First-principles data

MoN2Nb (space group P-31m, #162) by HSE06 hybrid DFT (remark: doubtful) => formation energy referenced to the P63/mmc phases of MoN and NbN -14.87 meV per atom